First-principles data

According to HSE06, a nearest-neighbor Ca<sub>Hf</sub>–Cu<sub>i</sub> pair in baddeleyite-type HfO<sub>2</sub> (lowest-energy configuration for each charge state) (remark: the supercell may bias an open shell's anisotropy; not checked against measurements) has a change in defect formation energy at -1.5% volumetric strain under hydrostatic deformation, charge state 0 of 235 meV, a change in defect formation energy at +1.5% volumetric strain under hydrostatic deformation, charge state 0 of -231 meV, a formation enthalpy change of the defect in charge state 0 with -2% equibiaxial strain in the (001) plane of 506 meV, a formation enthalpy change of the defect in charge state 0 with +2% equibiaxial strain in the (001) plane of -465 meV, a formation energy relative to the unstrained crystal at -1% strain under [100] uniaxial stress, defect charge 0 of 127 meV and a formation energy relative to the unstrained crystal at +1% strain under [100] uniaxial stress, defect charge 0 of -130 meV.

According to HSE06, a nearest-neighbor Ca<sub>Al</sub>–Mg<sub>Al</sub> pair in α-Al<sub>2</sub>O<sub>3</sub> (R-3c) (lowest-energy configuration for each charge state) (remark: the pair may not be bound; not checked against measurements) has a formation enthalpy change ΔH<sub>f</sub> of the defect (q = -2, E<sub>F</sub> = E<sub>VBM</sub>) at -1.5% hydrostatic volumetric strain of 427 meV, a formation enthalpy change ΔH<sub>f</sub> of the defect (q = -2, E<sub>F</sub> = E<sub>VBM</sub>) at +1.5% hydrostatic volumetric strain of -422 meV, an E<sub>form</sub>(ε<sub>biax</sub> = -2%) − E<sub>form</sub>(ε<sub>biax</sub> = 0), (001) plane, q = -2, E<sub>F</sub> = E<sub>V</sub> of 961 meV, an E<sub>form</sub>(ε<sub>biax</sub> = +2%) − E<sub>form</sub>(ε<sub>biax</sub> = 0), (001) plane, q = -2, E<sub>F</sub> = E<sub>V</sub> of -1381 meV, an E<sub>form</sub>(ε = -1%) − E<sub>form</sub>(ε = 0), uniaxial σ ∥ [100], q = -2, E<sub>F</sub> = E<sub>V</sub>, lowest-energy orientation of 151 meV and an E<sub>form</sub>(ε = +1%) − E<sub>form</sub>(ε = 0), uniaxial σ ∥ [100], q = -2, E<sub>F</sub> = E<sub>V</sub>, lowest-energy orientation of -260 meV.

At the HSE06 level, a nearest-neighbor Ca<sub>Al</sub>–Mg<sub>Al</sub> pair in wurtzite AlN (P6<sub>3</sub>mc) (lowest-energy configuration for each charge state) (remark: the spin is unsure; not checked against measurements) shows a formation enthalpy change ΔH<sub>f</sub> of the defect (q = +1, E<sub>F</sub> = E<sub>VBM</sub>) at -1.5% hydrostatic volumetric strain of 338 meV, a formation enthalpy change ΔH<sub>f</sub> of the defect (q = +1, E<sub>F</sub> = E<sub>VBM</sub>) at +1.5% hydrostatic volumetric strain of -334 meV, an E<sub>form</sub>(ε<sub>biax</sub> = -2%) − E<sub>form</sub>(ε<sub>biax</sub> = 0), (001) plane, q = +1, E<sub>F</sub> = E<sub>V</sub> of 610 meV, an E<sub>form</sub>(ε<sub>biax</sub> = +2%) − E<sub>form</sub>(ε<sub>biax</sub> = 0), (001) plane, q = +1, E<sub>F</sub> = E<sub>V</sub> of -692 meV, an E<sub>form</sub>(ε = -1%) − E<sub>form</sub>(ε = 0), uniaxial σ ∥ [100], q = +1, E<sub>F</sub> = E<sub>V</sub>, lowest-energy orientation of 103 meV and an E<sub>form</sub>(ε = +1%) − E<sub>form</sub>(ε = 0), uniaxial σ ∥ [100], q = +1, E<sub>F</sub> = E<sub>V</sub>, lowest-energy orientation of -122 meV.

According to HSE06, a nearest-neighbor Bi<sub>Si</sub>–Te<sub>Si</sub> pair in diamond cubic Si (Fd-3m) (lowest-energy configuration for each charge state) (remark: the pair may not be bound) has a formation enthalpy change ΔH<sub>f</sub> of the defect (q = +3, E<sub>F</sub> = E<sub>VBM</sub>) at -1.5% hydrostatic volumetric strain of 269 meV, a formation enthalpy change ΔH<sub>f</sub> of the defect (q = +3, E<sub>F</sub> = E<sub>VBM</sub>) at +1.5% hydrostatic volumetric strain of -262 meV, an E<sub>form</sub>(ε = -1%) − E<sub>form</sub>(ε = 0), uniaxial σ ∥ [110], q = +3, E<sub>F</sub> = E<sub>V</sub>, lowest-energy orientation of 317 meV and an E<sub>form</sub>(ε = +1%) − E<sub>form</sub>(ε = 0), uniaxial σ ∥ [110], q = +3, E<sub>F</sub> = E<sub>V</sub>, lowest-energy orientation of 6 meV.